| Crystal | Symmetry | Method | Result |
|---|---|---|---|
| Zr3Al | I4/mmm | r2SCAN | reflectance (450 nm) 54 %; reflectance (550 nm) 57 %; reflectance (633 nm) 55 %; reflectance (650 nm) 56 % |
| Mg2Ni21P6 | Fm-3m | r2SCAN | electrons per atom (filled shells, Ni 3d) 8.9; band centre from the Fermi level (filled shells, Ni 3d) -2.04 eV; electrons per atom (filled shells, P 3p) 3.8; band centre from the Fermi level (filled shells, P 3p) -6.08 eV |
| NbCoPd | No. 63 | r2SCAN | mean Bader charge (Nb) 1.13 e; mean Bader charge (Co) -0.57 e; mean Bader charge (Pd) -0.56 e |
| CeYH2I4 | P-6m2 | r2SCAN+rVV10 | magnetisation 0.052 T |
| TiMn$_5$Al$_4$ | No. 123 | r2SCAN | net magnetic moment 1.4 μB/atom |
| Cr4OF11 | P2 | r2SCAN+U | mean Bader charge (Cr) 2.12 e; mean Bader charge (O) -0.81 e; mean Bader charge (F) -0.70 e |
| As$_5$Te$_7$At | No. 8 | r2SCAN+rVV10 | mean Bader basin volume (As) 21.9 Å³; mean Bader basin volume (Te) 35.0 Å³; mean Bader basin volume (At) 39.8 Å³ |
| V$_{12}$WGe$_3$ | No. 47 | r2SCAN | field gradient Vzz (W) -7.18 ×10²¹ V/m²; field gradient's asymmetry (W) 0.43 |